Relaxed structures from a DFT study of K on B's site in Al7BN8 (Cm)

They can include metastable forms and reference structures, such as a clean host or a free molecule. Learned potentials proposed many of the starting structures, and made any amorphous part.

A periodic cell (Al105B14KN120, charge +3, atomic moments summing to 0.7 μB), relaxed in r2SCAN with forces of up to 0.19 eV/Å left:
240
Lattice="9.7746 -9.1373 5.2844 -9.7746 -9.1373 -5.2844 4.8652 -9.1373 -10.5552" pbc="T T T"
N -2.076 -16.309 -13.427
N -1.026 -16.772 -13.096
Al -4.916 -16.712 -13.147
Al 0.047 -13.646 -13.131
K -1.987 -19.126 -12.697
N -4.312 -15.192 -12.27
N 0.907 -21.499 -12.199
N 0.811 -18.354 -12.173
N 0.909 -15.079 -12.213
Al -2.537 -14.911 -12.154
N 2.988 -21.419 -10.659
N 3.005 -15.166 -10.665
N -1.936 -12.178 -10.682
Al -0.043 -12.179 -10.556
N 3.075 -24.38 -10.52
Al 0.109 -21.332 -10.481
Al 0.045 -18.28 -10.455
N 3.202 -18.278 -10.458
Al -4.942 -15.234 -10.537
N -1.777 -15.222 -10.544
Al 0.096 -15.222 -10.511
N 3.085 -12.175 -10.525
N -1.764 -18.286 -10.268
N 5.401 -25.9 -9.677
N 5.479 -10.66 -9.661
Al 2.446 -22.93 -9.571
N 5.485 -22.832 -9.632
N 0.662 -19.824 -9.602
Al 2.514 -19.787 -9.615
N 5.487 -19.844 -9.624
Al 2.519 -16.759 -9.62
N -4.293 -16.722 -9.643
Al -2.404 -16.729 -9.595
N 0.664 -16.734 -9.621
N 5.501 -16.709 -9.622
N -4.287 -13.731 -9.638
Al -2.405 -13.727 -9.609
N 0.575 -13.67 -9.625
Al 2.442 -13.651 -9.614
N 5.495 -13.725 -9.637
N 0.563 -10.686 -9.648
Al 2.42 -10.698 -9.638
Al 4.894 -22.819 -7.862
Al 9.813 -19.795 -7.855
Al 4.943 -16.764 -7.852
Al 9.822 -16.768 -7.855
Al 0.054 -16.73 -7.855
N 7.962 -13.928 -7.866
Al -4.809 -13.695 -7.857
Al 4.882 -13.715 -7.891
Al -4.789 -10.665 -7.862
Al 4.845 -10.694 -7.877
Al 0.068 -10.643 -7.864
N 3.003 -22.945 -7.78
N 7.91 -22.613 -7.807
N 7.901 -19.903 -7.795
Al 0.058 -19.814 -7.838
Al 4.943 -19.78 -7.845
N 3.038 -19.672 -7.783
N 3.041 -16.863 -7.786
N 7.901 -16.647 -7.786
N -1.855 -13.83 -7.794
Al 0.05 -13.722 -7.845
N 3.007 -13.592 -7.801
N 2.97 -10.852 -7.821
N -6.721 -10.776 -7.803
N -1.852 -10.532 -7.819
N 2.964 -7.424 -7.806
N -1.865 -16.57 -7.747
B -7.296 -12.27 -7.076
N 5.294 -9.142 -7.072
N 0.647 -21.316 -6.965
Al 2.481 -21.303 -6.962
N 5.69 -21.308 -7.013
B 7.322 -21.262 -7.008
N 10.408 -21.288 -6.982
N 0.81 -18.268 -7.016
B 2.446 -18.271 -6.993
N 5.529 -18.267 -6.991
Al 7.358 -18.287 -6.972
N 10.577 -18.28 -7.013
B 7.328 -15.356 -7.015
N 10.414 -15.271 -6.985
N -4.075 -15.227 -7.014
B -2.437 -15.248 -6.987
N 0.645 -15.226 -6.978
Al 2.476 -15.232 -6.976
N 5.713 -15.215 -7.018
N -4.22 -12.179 -6.993
Al -2.379 -12.191 -7.004
N 0.805 -12.19 -7.023
B 2.404 -12.175 -7.023
N 5.543 -12.198 -7.017
N -4.067 -9.128 -7.007
B -2.402 -9.121 -7.048
N 0.706 -9.136 -7.036
Al 2.572 -9.133 -6.985
Al 7.176 -12.846 -6.688
N -6.726 -12.263 -5.467
N -1.832 -9.111 -5.539
N 2.975 -18.266 -5.405
N 12.699 -18.287 -5.374
N -1.914 -15.229 -5.362
N 7.846 -15.204 -5.413
N 2.959 -12.179 -5.4
N 2.94 -6.092 -5.382
Al 0.121 -18.269 -5.257
Al 4.874 -18.269 -5.274
N 8.002 -18.267 -5.261
Al 9.872 -18.277 -5.26
Al 14.558 -18.268 -5.273
Al -0.02 -15.237 -5.268
N 3.139 -15.209 -5.264
Al 9.75 -15.239 -5.271
Al -4.831 -12.184 -5.264
N -1.728 -12.211 -5.278
Al 0.146 -12.199 -5.27
Al 4.839 -12.151 -5.263
N -6.62 -9.12 -5.282
Al 0.073 -9.131 -5.328
Al 4.964 -9.125 -5.274
Al 0.146 -6.064 -5.257
N 3.136 -21.315 -5.246
Al 5.011 -21.315 -5.249
Al 5.009 -15.221 -5.249
N 8.008 -12.188 -5.247
Al -4.706 -9.136 -5.223
N 3.074 -9.132 -5.215
Al -7.485 -10.69 -5.059
Al -2.253 -10.626 -4.555
Al -2.251 -7.605 -4.487
Al 2.497 -19.822 -4.381
N 5.492 -19.763 -4.356
Al 7.373 -19.76 -4.369
Al -2.396 -16.792 -4.365
N 5.5 -16.767 -4.365
Al 7.375 -16.782 -4.369
Al 2.497 -16.704 -4.398
N 10.345 -16.731 -4.363
Al -2.376 -13.68 -4.359
Al 2.478 -13.729 -4.379
N 5.516 -13.659 -4.37
N 5.48 -10.678 -4.356
N 0.599 -10.641 -4.384
Al 2.475 -10.625 -4.359
N -4.147 -7.582 -4.384
N 0.577 -7.628 -4.361
Al 2.484 -4.532 -4.381
N 0.618 -19.81 -4.347
N 0.62 -16.728 -4.35
Al 12.211 -16.728 -4.341
N 10.347 -13.752 -4.325
N -4.251 -13.686 -4.35
N 0.595 -13.738 -4.347
N -4.193 -10.694 -4.338
Al 7.364 -10.681 -4.268
Al 2.467 -7.644 -4.349
N 0.606 -4.523 -4.34
Al 7.395 -13.69 -4.244
N -1.846 -10.539 -2.727
Al 0.09 -16.767 -2.579
Al 9.848 -16.764 -2.577
Al 4.988 -16.727 -2.585
N 3.065 -16.589 -2.561
Al -4.795 -13.783 -2.6
Al 0.095 -13.698 -2.57
Al 4.957 -13.698 -2.575
Al -3.759 -10.767 -2.55
Al 0.05 -10.645 -2.622
Al 4.944 -10.637 -2.575
Al 0.047 -7.598 -2.594
Al 4.952 -7.628 -2.583
N -1.9 -7.538 -2.598
Al 0.091 -4.568 -2.573
N -1.828 -16.918 -2.514
N 7.924 -16.863 -2.541
N 3.029 -13.808 -2.537
Al 9.84 -13.692 -2.536
N 7.937 -13.583 -2.473
N 3.023 -10.518 -2.514
N 3.027 -7.746 -2.513
Al -3.969 -7.579 -2.527
N -1.824 -4.629 -2.473
N 3.031 -4.447 -2.536
N -1.837 -13.656 -2.446
N 7.912 -10.838 -2.443
Al 2.55 -18.215 -1.826
B 2.472 -15.156 -1.761
N 0.704 -18.28 -1.681
Al -2.397 -15.336 -1.686
N 0.83 -15.223 -1.732
N 5.556 -15.213 -1.719
Al 7.398 -15.223 -1.695
N 10.575 -15.226 -1.724
B 12.182 -15.243 -1.715
N 0.631 -12.158 -1.733
Al 2.485 -12.153 -1.711
N 5.698 -12.175 -1.722
B 7.336 -12.146 -1.665
N 0.797 -9.127 -1.743
B 2.455 -9.131 -1.736
N 5.543 -9.133 -1.713
Al 7.386 -9.128 -1.698
N 0.65 -6.094 -1.724
Al 2.498 -6.111 -1.71
Al -2.402 -2.981 -1.694
N 0.847 -3.038 -1.717
Al -2.168 -9.099 -1.624
B -2.422 -5.776 -1.564
B -2.47 -12.672 -1.456
N 3.012 -15.182 -0.191
N 7.854 -12.176 -0.074
N 2.968 -9.138 -0.117
Al 0.064 -15.198 0.005
Al 4.926 -15.227 0.006
N 8.05 -15.184 0.021
Al 0.03 -12.196 0
N 3.131 -12.177 0.012
Al 5.011 -12.179 0.026
Al 9.753 -12.168 0.026
Al 0.205 -9.139 0.046
Al 4.877 -9.139 -0.003
N 8.021 -9.135 0.033
Al 0.03 -6.089 0.001
N 3.144 -6.098 0.012
Al 5.026 -6.098 0.019
Al 0.059 -3.091 0.014
Al 2.333 -16.715 0.583
Al 2.497 -13.654 0.9
N 5.498 -13.73 0.943
Al 7.383 -13.727 0.938
Al 2.504 -10.692 0.915
N 5.49 -10.631 0.929
Al 7.373 -10.614 0.924
Al 2.512 -7.584 0.908
N 5.492 -7.644 0.929
Al 2.503 -4.618 0.887
Al 9.858 -10.639 2.702
N 7.942 -10.513 2.774
B 7.338 -9.152 3.553

A periodic cell (Al42B5KN48, charge +4), relaxed in HSE06 with forces of up to 0.35 eV/Å left:
96
Lattice="9.7657 0 0.0055 4.8829 -9.1373 0.0027 -0.0177 0 -10.5579" pbc="T T T"
Al 9.749 -6.109 -10.539
N 12.866 -6.078 -10.534
Al 4.931 -6.029 -10.541
Al 4.853 -3.056 -10.519
N 7.98 -3.083 -10.534
Al 9.815 -3.132 -10.546
Al 4.996 -0.008 -10.525
Al 7.104 -7.606 -10.363
Al 2.239 -1.559 -10.374
Al 12.276 -7.601 -9.78
Al 7.341 -1.571 -9.782
N 5.423 -7.634 -9.666
N 10.331 -1.54 -9.652
N 10.407 -7.601 -9.628
N 10.333 -4.621 -9.603
Al 12.201 -4.628 -9.627
N 5.46 -4.545 -9.598
Al 7.32 -4.541 -9.638
N 5.455 -1.548 -9.604
N 8.422 -8.142 -8.235
Al 4.835 -7.591 -7.892
Al 4.904 -4.586 -7.852
Al 9.751 -4.584 -7.87
Al 9.642 -1.622 -7.916
Al 10.679 -7.607 -7.801
N 12.631 -7.456 -7.819
N 7.875 -7.289 -7.819
N 3.042 -4.808 -7.821
N 7.884 -4.396 -7.783
N 7.719 -1.721 -7.844
Al 5.763 -1.562 -7.8
K 2.665 -1.026 -7.232
N 5.474 -6.126 -6.991
B 12.258 -6.09 -6.953
N 10.383 -3.049 -7.009
N 0.082 -0.046 -7.046
N 10.619 -5.986 -6.941
N 5.71 -3.164 -6.931
B 7.321 -3.144 -6.924
N 5.601 -0.016 -6.885
Al 7.753 -0.03 -6.868
Al 7.21 -5.75 -6.784
Al 2.22 -3.753 -6.645
N 12.747 -6.08 -5.4
N 7.854 -3.072 -5.403
Al 4.861 -6.123 -5.233
N 8.004 -6.083 -5.225
Al 9.883 -6.092 -5.207
N 3.102 -3.086 -5.241
Al 4.988 -3.078 -5.206
Al 9.724 -3.027 -5.236
Al 0.079 -0.013 -5.187
Al 4.913 -0.009 -5.135
N 7.971 -0.014 -5.085
N 3.091 -0.031 -4.886
N 10.399 -4.527 -4.351
N 5.487 -7.598 -4.33
Al 7.371 -7.575 -4.297
N 10.399 -7.593 -4.307
Al 12.241 -7.646 -4.295
N 5.487 -4.627 -4.326
Al 7.363 -4.592 -4.298
Al 2.485 -1.612 -4.251
N 5.505 -1.572 -4.306
N 10.373 -1.568 -4.326
Al 7.35 -1.521 -4.3
Al 2.51 -4.581 -4.244
Al 4.955 -7.634 -2.559
Al 9.843 -7.589 -2.554
Al 9.84 -4.588 -2.563
Al 9.831 -1.53 -2.556
N 12.809 -7.762 -2.465
N 7.914 -7.388 -2.455
N 7.924 -4.682 -2.511
Al 4.972 -4.575 -2.541
N 3.052 -4.482 -2.479
Al 4.965 -1.576 -2.546
N 7.922 -1.407 -2.47
N 3.032 -1.784 -2.433
Al 2.563 -0.01 -1.951
B 7.366 -6.022 -1.76
B 7.331 -0.018 -1.751
N 5.724 -6.103 -1.698
N 10.427 -6.086 -1.687
Al 12.253 -6.118 -1.689
B 2.479 -3.153 -1.743
N 5.544 -3.072 -1.665
Al 7.37 -3.057 -1.698
N 10.602 -3.068 -1.703
N 0.721 -0.016 -1.69
N 5.696 -0.011 -1.726
N 7.854 -0.025 -0.15
N 7.882 -6.017 -0.149
N 2.993 -3.159 -0.138
N 3.127 -0.01 -0.105
Al 9.702 -0.024 -0.016

A periodic cell (Al42B5KN48, charge +2, net moment 2 μB), relaxed in HSE06 with forces of up to 0.38 eV/Å left:
96
Lattice="9.7657 0 0.0055 4.8829 -9.1373 0.0027 -0.0177 0 -10.5579" pbc="T T T"
Al 5.001 -6.081 -10.552
N 12.9 -6.086 -10.547
Al 2.232 -1.565 -10.458
Al 4.995 -0.004 -10.549
Al 7.382 -1.552 -9.838
N 5.497 -7.632 -9.658
N 10.412 -7.598 -9.72
Al 12.252 -7.569 -9.681
Al 7.381 -7.55 -9.731
Al 12.221 -4.638 -9.652
N 5.483 -1.563 -9.672
N 10.342 -1.539 -9.688
Al 7.354 -4.559 -9.643
N 10.34 -4.624 -9.633
N 5.489 -4.55 -9.634
N 8.106 -7.34 -8.086
Al 4.907 -7.559 -7.897
Al 9.914 -7.572 -7.93
N 3.067 -4.729 -7.862
Al 4.961 -4.603 -7.872
Al 9.751 -4.612 -7.886
N 7.758 -1.679 -7.934
Al 5.836 -1.56 -7.878
Al 9.645 -1.602 -7.935
N 12.775 -7.356 -7.85
N 7.879 -4.399 -7.767
K 2.729 -0.713 -7.705
N 10.633 -9.084 -7.103
N 0.109 -0.04 -7.056
Al 12.586 -9.043 -7.016
N 5.55 -6.103 -7.001
Al 7.389 -6.095 -7.018
B 12.208 -6.143 -7.042
N 10.618 -6.047 -7.005
N 5.703 -3.131 -6.962
N 10.384 -3.042 -7.04
B 7.306 -3.22 -6.936
Al 2.282 -3.605 -6.74
N 8.48 -9.044 -5.611
N 12.749 -6.054 -5.427
N 7.845 -3.066 -5.435
Al 10.31 -9.109 -5.309
Al 4.862 -6.07 -5.309
N 7.987 -6.099 -5.259
Al 9.873 -6.106 -5.264
Al 9.703 -3.055 -5.29
N 12.742 -9.132 -5.169
N 3.073 -3.031 -5.239
Al 4.973 -3.034 -5.245
Al 0.022 -0.004 -5.228
N 2.634 -0.018 -4.813
N 5.464 -4.585 -4.365
Al 7.344 -4.591 -4.393
N 10.383 -4.532 -4.39
N 5.37 -7.56 -4.332
N 10.457 -7.567 -4.326
Al 12.314 -7.577 -4.309
Al 2.491 -4.597 -4.306
N 10.241 -1.587 -4.319
N 5.526 -1.54 -4.339
Al 7.397 -1.542 -4.315
Al 7.228 -7.398 -4.221
Al 2.322 -1.726 -4.159
Al 9.858 -7.576 -2.589
N 7.908 -4.668 -2.574
Al 4.963 -4.567 -2.582
Al 9.816 -4.581 -2.606
Al 4.958 -1.539 -2.578
N 12.794 -7.746 -2.475
Al 4.916 -7.616 -2.539
N 7.929 -7.381 -2.497
N 3.036 -4.462 -2.525
Al 9.78 -1.519 -2.529
N 7.896 -1.394 -2.478
N 3.014 -1.705 -2.418
N 10.57 -9.133 -1.751
Al 7.413 -9.027 -1.807
B 12.205 -9.121 -1.732
N 5.707 -6.083 -1.748
N 10.424 -6.062 -1.728
Al 12.252 -6.103 -1.68
B 7.348 -6.041 -1.72
B 2.476 -3.162 -1.748
N 5.526 -3.054 -1.718
Al 7.354 -3.07 -1.734
N 10.597 -3.062 -1.726
N 0.691 -0.01 -1.719
N 12.76 -9.121 -0.165
N 7.854 -6.036 -0.214
N 2.999 -3.17 -0.188
Al 4.865 -9.095 -0.008
N 8.002 -9.131 -0.027
Al 9.745 -6.112 -0.021
Al 4.89 -3.072 0.003
N 8 -3.092 -0.021
Al 9.831 -3.134 0

A periodic cell (Al42B5KN48, charge -1, net moment 1 μB), relaxed in HSE06:
96
Lattice="9.7657 0 0.0055 4.8829 -9.1373 0.0027 -0.0177 0 -10.5579" pbc="T T T"
Al 0.03 -0.002 -10.552
Al 5.007 -0.002 -10.554
Al 5.019 -6.072 -10.545
Al 9.743 -6.09 -10.546
N 12.915 -6.093 -10.533
Al 4.86 -3.052 -10.549
Al 9.902 -3.069 -10.541
N 8.033 -3.048 -10.536
N 3.116 -0.002 -10.515
N 10.433 -7.602 -9.708
Al 12.265 -7.597 -9.696
Al 7.402 -7.527 -9.743
Al 2.519 -1.615 -9.745
N 5.549 -1.539 -9.712
Al 7.381 -1.544 -9.699
N 5.5 -7.627 -9.622
Al 2.501 -4.614 -9.623
N 10.376 -4.602 -9.613
N 5.493 -4.539 -9.616
Al 7.384 -4.527 -9.62
N 10.383 -1.513 -9.619
N 8.162 -7.081 -8.169
N 3.281 -2.063 -8.173
Al 4.797 -7.503 -7.905
Al 9.901 -7.527 -7.924
Al 5.02 -1.616 -7.928
Al 9.677 -1.637 -7.903
N 12.686 -7.496 -7.81
N 3.028 -4.849 -7.77
Al 4.929 -4.559 -7.845
Al 9.813 -4.582 -7.841
N 7.912 -4.294 -7.766
N 7.801 -1.644 -7.815
K 2.498 -0.005 -7.1
N 5.545 -6.1 -7.002
N 10.624 -6.068 -6.976
B 12.207 -6.107 -7.001
Al 7.396 -5.945 -7.018
Al 2.513 -3.197 -7.022
N 5.741 -3.075 -6.979
B 7.324 -3.036 -7.004
N 10.428 -3.039 -6.999
N 0.143 -0.001 -7.012
N 5.399 -0.003 -6.995
Al 7.297 -0.003 -6.969
N 12.775 -6.11 -5.385
N 7.893 -3.031 -5.388
Al 4.895 -6.098 -5.276
N 8 -6.098 -5.263
Al 9.886 -6.095 -5.252
N 3.118 -3.044 -5.267
Al 5.004 -3.047 -5.255
Al 9.778 -3.044 -5.273
Al 4.907 -0.002 -5.156
N 7.907 -0.003 -5.215
Al -0.001 -0.002 -5.144
N 3.144 -0.002 -4.748
Al 2.506 -4.558 -4.382
N 5.507 -4.599 -4.365
Al 7.388 -4.583 -4.379
N 10.389 -4.543 -4.362
N 5.486 -7.594 -4.339
N 10.418 -7.59 -4.323
Al 12.26 -7.614 -4.327
N 5.535 -1.552 -4.326
Al 7.377 -1.528 -4.33
N 10.37 -1.547 -4.338
Al 7.39 -7.547 -4.239
Al 2.507 -1.595 -4.242
Al 4.969 -7.617 -2.551
Al 9.839 -7.586 -2.564
N 7.934 -4.666 -2.553
Al 4.965 -4.56 -2.588
Al 9.847 -4.582 -2.585
N 3.052 -4.477 -2.556
Al 4.957 -1.556 -2.568
N 12.821 -7.756 -2.494
Al 9.852 -1.524 -2.549
N 7.94 -1.386 -2.496
N 7.924 -7.398 -2.43
N 3.04 -1.744 -2.433
N 5.715 -0.002 -1.754
N 5.711 -6.077 -1.739
B 7.372 -6.054 -1.716
N 10.445 -6.077 -1.703
Al 12.282 -6.091 -1.697
B 2.489 -3.087 -1.72
N 5.562 -3.064 -1.706
Al 7.399 -3.051 -1.699
N 10.594 -3.064 -1.736
N 0.696 -0.002 -1.717
Al 2.539 -0.002 -1.723
B 7.365 -0.003 -1.729
N 7.863 -6.006 -0.214
N 2.98 -3.135 -0.218
N 7.921 -0.002 -0.143

A periodic cell (Al42B5KN48, charge -2), relaxed in HSE06 with forces of up to 0.11 eV/Å left:
96
Lattice="9.7657 0 0.0055 4.8829 -9.1373 0.0027 -0.0177 0 -10.5579" pbc="T T T"
Al 5.006 -0.001 -10.551
Al 5.013 -6.076 -10.539
Al 9.735 -6.091 -10.539
N 12.91 -6.082 -10.535
N 8.027 -3.058 -10.538
Al 9.896 -3.064 -10.536
Al 4.852 -3.049 -10.542
Al 0.032 -0.001 -10.545
N 3.114 -0.001 -10.516
N 10.436 -7.601 -9.716
Al 12.269 -7.586 -9.684
Al 7.395 -7.53 -9.733
Al 2.513 -1.61 -9.735
Al 7.386 -1.554 -9.688
N 5.553 -1.539 -9.719
N 5.498 -7.623 -9.626
Al 2.496 -4.609 -9.619
N 10.372 -4.602 -9.615
N 5.49 -4.538 -9.618
Al 7.38 -4.531 -9.615
N 10.381 -1.516 -9.624
N 8.187 -7.077 -8.176
N 3.305 -2.062 -8.178
Al 4.807 -7.565 -7.872
Al 9.935 -7.535 -7.917
Al 5.053 -1.606 -7.919
Al 9.691 -1.575 -7.87
N 12.675 -7.45 -7.824
N 3.02 -4.832 -7.77
Al 4.921 -4.569 -7.845
Al 9.804 -4.572 -7.841
N 7.904 -4.308 -7.765
N 7.793 -1.689 -7.828
K 2.555 0 -7.073
N 5.542 -6.103 -7.007
N 10.615 -6.053 -6.973
B 12.202 -6.103 -7.019
Al 7.392 -5.958 -7.023
Al 2.51 -3.181 -7.027
N 5.734 -3.088 -6.976
B 7.319 -3.037 -7.02
N 10.426 -3.036 -7.005
N 0.117 -0.001 -7.024
N 5.459 -0.002 -6.99
Al 7.446 -0.001 -6.963
N 12.773 -6.107 -5.382
N 7.892 -3.032 -5.385
Al 4.895 -6.108 -5.283
N 7.995 -6.102 -5.263
Al 9.882 -6.089 -5.254
Al 5 -3.052 -5.257
N 3.113 -3.039 -5.267
Al 9.779 -3.032 -5.28
Al 4.951 -0.002 -5.157
N 7.876 -0.002 -5.155
Al 9.745 -0.001 -5.217
N 3.187 -0.001 -4.712
Al 2.502 -4.556 -4.387
N 5.502 -4.604 -4.364
Al 7.384 -4.584 -4.384
N 10.384 -4.536 -4.361
N 5.483 -7.604 -4.345
N 10.415 -7.572 -4.312
Al 12.255 -7.611 -4.315
N 5.533 -1.568 -4.315
Al 7.373 -1.529 -4.317
N 10.367 -1.536 -4.343
Al 7.384 -7.555 -4.241
Al 2.502 -1.585 -4.244
Al 4.964 -7.623 -2.561
Al 9.829 -7.584 -2.564
N 7.927 -4.664 -2.554
Al 4.959 -4.562 -2.589
Al 9.841 -4.579 -2.586
N 3.045 -4.476 -2.557
Al 4.946 -1.556 -2.567
Al 9.848 -1.517 -2.559
N 12.818 -7.749 -2.478
N 7.937 -1.391 -2.481
N 7.914 -7.394 -2.426
N 3.031 -1.746 -2.429
N 5.709 -0.001 -1.752
N 5.702 -6.078 -1.739
B 7.363 -6.054 -1.714
N 10.436 -6.074 -1.7
Al 12.274 -6.088 -1.693
B 2.48 -3.085 -1.717
N 5.553 -3.066 -1.703
Al 7.391 -3.052 -1.696
N 10.586 -3.062 -1.736
N 0.693 -0.001 -1.716
Al 2.535 -0.001 -1.722
B 7.364 -0.002 -1.715
N 7.855 -6.008 -0.214
N 2.973 -3.131 -0.217
N 7.92 -0.001 -0.134

A periodic cell (Al42B5KN48, charge -1, net moment 1 μB), relaxed in HSE06 with forces of up to 0.17 eV/Å left:
96
Lattice="9.7657 0 0.0055 4.8829 -9.1373 0.0027 -0.0177 0 -10.5579" pbc="T T T"
Al 4.905 -9.132 -10.543
N 7.998 -9.13 -10.508
Al 9.889 -9.133 -10.548
Al 5.015 -6.082 -10.541
Al 9.734 -6.094 -10.545
N 12.911 -6.091 -10.543
N 8.02 -3.055 -10.542
Al 9.883 -3.069 -10.534
Al 2.482 -1.586 -9.806
N 10.432 -7.6 -9.71
Al 12.266 -7.585 -9.683
Al 7.392 -7.524 -9.724
N 5.524 -1.553 -9.711
Al 7.375 -1.556 -9.7
N 5.497 -7.626 -9.624
Al 2.482 -4.638 -9.637
N 10.366 -4.603 -9.614
N 5.496 -4.543 -9.62
Al 7.384 -4.533 -9.62
N 10.38 -1.516 -9.619
N 3.308 -2.039 -8.163
N 8.171 -7.111 -8.149
Al 4.811 -7.562 -7.874
Al 9.931 -7.523 -7.915
Al 5.172 -1.576 -7.896
Al 9.663 -1.573 -7.875
N 12.681 -7.424 -7.822
N 3.041 -4.795 -7.797
Al 4.951 -4.598 -7.848
Al 9.795 -4.565 -7.844
N 7.898 -4.309 -7.765
N 7.765 -1.681 -7.832
K 2.546 -0.064 -7.108
N 10.339 -9.12 -6.979
Al 12.346 -9.115 -6.952
N 5.547 -6.113 -6.999
B 12.199 -6.094 -7.016
Al 7.395 -5.968 -7.011
N 10.618 -6.036 -6.977
Al 2.479 -3.228 -6.973
N 5.715 -3.098 -6.979
B 7.316 -3.043 -7.017
N 10.42 -3.022 -7.007
N 0.092 -0.003 -7.024
N 12.774 -6.089 -5.384
N 7.883 -3.027 -5.392
Al 4.897 -6.104 -5.276
N 8.001 -6.094 -5.258
N 3.113 -3.03 -5.259
Al 9.77 -3.026 -5.271
Al 14.629 -9.133 -5.206
Al 9.885 -6.079 -5.249
Al 5.002 -3.049 -5.246
Al 9.826 -9.129 -5.147
N 12.761 -9.13 -5.15
N 8.051 -9.133 -4.746
Al 2.502 -4.55 -4.367
N 5.501 -4.598 -4.364
Al 7.385 -4.582 -4.38
N 10.387 -4.526 -4.359
N 5.483 -7.599 -4.344
N 10.413 -7.566 -4.314
Al 12.253 -7.604 -4.314
N 5.528 -1.559 -4.318
Al 7.368 -1.519 -4.318
N 10.366 -1.532 -4.341
Al 7.383 -7.548 -4.245
Al 2.496 -1.573 -4.235
Al 4.965 -7.622 -2.563
Al 9.832 -7.579 -2.564
N 7.933 -4.663 -2.552
Al 4.966 -4.565 -2.59
Al 9.845 -4.574 -2.583
Al 4.949 -1.55 -2.568
Al 9.847 -1.512 -2.558
N 12.819 -7.748 -2.479
N 3.051 -4.463 -2.538
N 7.935 -1.387 -2.481
N 7.918 -7.395 -2.426
N 3.034 -1.736 -2.417
N 5.572 -9.136 -1.707
Al 7.412 -9.123 -1.72
B 12.243 -9.136 -1.719
N 5.703 -6.078 -1.736
B 7.364 -6.057 -1.714
N 10.436 -6.07 -1.7
Al 12.272 -6.091 -1.698
B 2.477 -3.077 -1.715
N 5.558 -3.063 -1.714
Al 7.395 -3.051 -1.706
N 10.591 -3.055 -1.722
N 5.706 0 -1.749
N 7.857 -6.012 -0.21
N 2.991 -3.134 -0.179
N 7.91 -0.005 -0.128
Al 4.894 -3.069 -0.008

A periodic cell (Al42B5KN48, net moment 2 μB), relaxed in HSE06 with forces of up to 0.14 eV/Å left:
96
Lattice="9.7657 0 0.0055 4.8829 -9.1373 0.0027 -0.0177 0 -10.5579" pbc="T T T"
Al 4.858 -3.045 -10.553
Al 0.021 -0.005 -10.552
Al 5.008 -0.004 -10.553
Al 5.006 -6.064 -10.541
N 12.91 -6.091 -10.535
Al 9.906 -3.061 -10.54
N 8.038 -3.036 -10.541
N 3.115 -0.006 -10.51
Al 7.367 -7.549 -9.807
N 10.412 -7.585 -9.704
Al 12.258 -7.593 -9.707
Al 2.515 -1.62 -9.738
N 5.548 -1.537 -9.706
Al 7.381 -1.541 -9.695
N 5.497 -7.625 -9.613
Al 2.504 -4.609 -9.625
N 10.379 -4.598 -9.613
N 5.487 -4.534 -9.614
Al 7.369 -4.494 -9.636
N 10.383 -1.506 -9.615
N 8.171 -7.087 -8.162
N 3.271 -2.033 -8.152
Al 4.773 -7.513 -7.898
Al 10.01 -7.546 -7.905
Al 5.022 -1.627 -7.925
Al 9.686 -1.626 -7.896
N 12.659 -7.501 -7.814
N 3.022 -4.843 -7.767
Al 4.916 -4.559 -7.846
Al 9.843 -4.547 -7.84
N 7.931 -4.33 -7.787
N 7.806 -1.663 -7.809
K 7.402 -9.083 -7.135
N 5.027 -9.135 -7.002
N 5.539 -6.11 -7.003
N 10.608 -6.053 -6.974
B 12.203 -6.096 -6.99
Al 7.364 -5.901 -6.967
Al 2.517 -3.183 -7.011
N 5.748 -3.089 -6.98
B 7.329 -3.048 -6.995
N 10.434 -3.024 -6.987
N 5.397 -0.011 -6.992
Al 7.308 -0.024 -6.962
N 12.765 -6.114 -5.396
N 7.89 -3.045 -5.396
Al 4.886 -6.099 -5.268
N 7.999 -6.105 -5.255
Al 5.006 -3.051 -5.251
N 3.123 -3.048 -5.262
Al 9.778 -3.044 -5.266
Al 9.887 -6.096 -5.241
Al 4.902 -0.01 -5.15
N 7.915 -0.008 -5.215
Al 0.013 -0.003 -5.142
N 3.122 -0.003 -4.793
Al 2.506 -4.558 -4.378
N 5.51 -4.603 -4.361
Al 7.389 -4.586 -4.359
N 10.388 -4.545 -4.361
N 5.485 -7.589 -4.333
N 10.414 -7.599 -4.325
Al 12.26 -7.622 -4.328
N 5.537 -1.552 -4.327
N 10.37 -1.55 -4.333
Al 7.381 -1.532 -4.329
Al 7.382 -7.554 -4.228
Al 2.505 -1.598 -4.247
Al 9.842 -7.591 -2.564
Al 4.966 -4.559 -2.584
Al 9.852 -4.577 -2.585
N 3.053 -4.473 -2.553
Al 4.958 -1.555 -2.568
N 12.82 -7.756 -2.495
Al 4.967 -7.619 -2.546
N 7.935 -4.676 -2.536
Al 9.852 -1.522 -2.547
N 7.94 -1.386 -2.495
N 7.926 -7.402 -2.416
N 3.042 -1.742 -2.436
N 5.718 -6.077 -1.726
B 7.371 -6.055 -1.709
N 10.449 -6.078 -1.715
Al 12.285 -6.089 -1.704
B 2.488 -3.089 -1.723
N 5.562 -3.062 -1.707
N 10.597 -3.062 -1.734
Al 7.396 -3.046 -1.701
N 0.696 -0.001 -1.71
Al 2.538 -0.016 -1.727
N 5.715 0 -1.748
B 7.363 -0.002 -1.729
N 7.878 -6.004 -0.174
N 2.981 -3.131 -0.214
N 12.796 -9.135 -0.136
Al 9.783 -6.071 -0.011
